[rev-vdW-DF2//r2SCAN+rVV10] fluorinated α-Al2O3(0001), with 15.3 F per nm², reaction Al(hfac)2* + F* + Hhfac(g) → Al(hfac)3* + HF(g) at a top Al atom (originally bonded to 3 O and 3 F), 1.37 nm² cell (remark: not checked against measurements): reaction energy ΔE for taking up the ligand = 0.25 eV
[HISS] 4H-SiC (P63mc), Mn on Si's site, on the quasi-cubic site of Si, net spin 3 μB at charge 0 and 4 μB at charge -1: ΔQ in the one-dimensional configuration coordinate diagram (0/-1) = 0.69 amu^½ Å, maximum atomic displacement between charge states 0 and -1 = 0.08 Å
[r2SCAN-D4/SMD//B3LYP-D4] aqueous cleavage of the Si-O bond of Si(OH)3-OC2H5 (a cluster model of deposited SiO2) by HF2⁻, associative pathway, 3 additional explicit waters, etchant concentration 1 mol/L (remark: this method missed its lab check; the change with temperature is unreliable): log10 of the reaction rate per bond in 1/s from the Eyring equation at 80 °C with 1 M etchant = 4.6
[r2SCAN+rVV10] tetragonal (P42/nmc) Hf0.5Zr0.5O2 with Mg on 3.12% of the cation sites and compensating vacancies on 1.56% of the O sites, clamped to the polar phase's (111) plane at -1% biaxial strain, in its own lowest orientation, one quasi-random Zr16Hf15MgO63 cell (remark: the tetragonal cell is distorted, and is tetragonal only on average): crystal density = 8.062 g/cc, effective polar vibrational mode frequency = 235 cm⁻¹
[transition-state theory on optB88-vdW//r2SCAN+rVV10] Cu(111) (clean surface), methoxo(methyl)bis(methylcyclopentadienyl)hafnium adsorbed on a full inhibitor layer of aniline (bound by aniline → C6H6N* + ½ H2; 5.4 per nm²), surface cell area 1.48 nm² (remark: not checked against measurements; with estimated vibrations): common logarithm of k_des in s⁻¹ for the molecularly adsorbed species leaving intact at 150 °C = 10.3, common logarithm of k_des in s⁻¹ for the molecularly adsorbed species leaving intact at 250 °C = 11.9, common logarithm of k_des in s⁻¹ for the molecularly adsorbed species leaving intact at 350 °C = 13.0
[r2SCAN+rVV10] otherwise H-terminated Si(001)-2×1, gain peak (mostly the Ge-H stretch of GeH bonded to Ge and two Si) in the infrared difference spectrum (after less before, reacting groups only, field normal to the surface, 20 cm-1 line width) of the step GeH4(g) → GeH3* + H* (at the two atoms of one dimer (bare Ge and bare Ge)), 2.4 nm² surface cell (remark: the product may have lower forms): ν̃_harm = 2063 cm⁻¹
[ωB97M-V/SMD//B3LYP-D4] aqueous-phase scission of the silicon–germanium bond in Si(GeH3)(OH)2-GeH3 (a molecular model for SiGe) by HF, associative pathway, 3 additional explicit waters, etchant concentration 1 mol/L (remark: this method missed its lab check): electronic energy ΔE of the prereaction complex referenced to the free reactants = -32.6 kJ mol⁻¹, electronic energy change from the isolated reactants to the first TS (silicon–fluorine bond formation and 2 hydrogen transfers) = -2.7 kJ mol⁻¹, first-intermediate (adduct) electronic energy relative to the free reactants = -18.8 kJ mol⁻¹, ΔEel(separated reactants → IM2, bond broken and new group on the central atom) = -17.4 kJ mol⁻¹, E_elec(TS3, H transfer) − ΣE_elec(isolated reactants) = -16.6 kJ mol⁻¹, electronic energy of the product complex relative to the isolated reactants = -147.7 kJ mol⁻¹
[PBEsol + Boltzmann transport with a constant mean free path] alpha-WB (I41/amd), r2SCAN structure (remark: the same calculation in r2SCAN missed its lab check): apparent carrier conc. n_Hall at 295 K (from magnitude of avg. RH) = 5.02 ×10²² cm⁻³, μH/λ at 295 K (mean free path λ in nm) = 1.19 cm2/V·s
[optB88-vdW//rev-vdW-DF2] c-CH2CH2CH2CH2CH2CH2/Ru(10-11) (remark: the same calculation in rev-vdW-DF2 missed its lab check on binding energies): G_ads (harmonic), 10 Pa, 200 °C = 0.25 eV, G_ads (harmonic), 10 Pa, 300 °C = 0.48 eV, G_ads (harmonic), 10 Pa, 400 °C = 0.70 eV
[rev-vdW-DF2] hydroxylated α-cristobalite SiO2(101) (single silanols, 4.9 OH/nm²), band of the antisymmetric Si-O stretch of O bonded to two Si (one mode per cell) at the reacting site after the step O-H* + SiH2I2 → O-SiH2I* + HI, 1.6 nm² surface cell (remark: the product may have lower forms): mean internuclear distance r of the bonds taking part in the stretch = 1.624 Å
[r2SCAN with a full core hole] amorphous mixed oxide of indium, gallium and zinc in the atomic proportions 1:3:6, O atom (neighbours Ga at 1.83 Å (which has 4 O), Zn at 1.96 Å (4 O), In at 2.24 Å (6 O)), 1 eV broadening applied, energies calibrated with the experimental ZnO peak, for defect-free quenched realization 4 after reorganising to a lower-energy structure (remark: not checked against measurements; a learned potential made the glass): O K-edge absorption intensity at the top of peak 1 of 4 (as a cross section) = 1.08 Mb, oxygen K-edge photoabsorption cross section at peak 2 of 4 = 0.56 Mb, maximum cross-section of the 3rd of 4 peaks in the O K-edge absorption spectrum = 0.49 Mb, peak absorption cross section σ_peak at the oxygen K edge (4th peak out of 4) = 0.52 Mb
[transition-state theory on r2SCAN+rVV10] Mo(110) (clean surface), reaction MoO2Cl2 → MoOCl2* + O* at a full inhibitor layer of pyrrole (bound by pyrrole → C4H4N* + ½ H2; 4.6 per nm²), 1.54 nm² surface unit cell, gas-phase pressure of 10 Pa (remark: not checked against measurements; from a constrained structure, not a true saddle; includes a rearrangement of the surface; the inhibitors move aside, over an unknown barrier; the top may be a constrained point on the way into the layer; with estimated vibrations): log10 of the back-reaction rate constant in s⁻¹ at 400 °C = 2.8
[scalar-relativistic r2SCAN] ruthenium–tellurium neutral-atom pair in isolation, lowest-lying state found, central collision (b = 0), energy in the centre-of-mass frame (remark: not checked against measurements): minimum approach distance at an energy of 1000 eV = 0.712 Å, minimum approach distance at an energy of 3000 eV = 0.513 Å
[RPBE + defect scattering theory] IrAl (Pm-3m), aluminum antisite on the iridium site (remark: not checked against measurements; spin-orbit coupling would change it): residual resistivity per atomic percent in the dilute limit = 9.91 μΩ cm per at.%
[PBEsol] AlN (wurtzite), Be content 12.5% and Ti content 12.5% of cation sites, stress-free, Al36Be6Ti6N48 SQS supercell, one configuration (remark: the same calculation in r2SCAN+rVV10 missed its lab check): ion-clamped dielectric constant perpendicular to c = 5.29, electronic dielectric constant along [0001] = 5.72
[HSE06-D3(BJ)//r2SCAN+rVV10] clean GaN(10-10), reaction Mg(C5H5)2(g) → MgC5H5* + C5H5* (dissociative adsorption; MgC5H5 goes to the N atom and C5H5 to the Ga atom) at two top atoms that surface each other across a trough (bare Ga and bare N), 1.32 nm² cell (remark: r2SCAN+rVV10 missed its lab check on barriers; a higher saddle may lie on the way; a lower path may exist; crowded by its periodic images; the saddle covers only a later part of the step): E_act, measured from the start of the reaction coordinate = 0.42 eV, ΔETS with reactants at infinite separation as reference = -2.60 eV, reverse barrier = 0.17 eV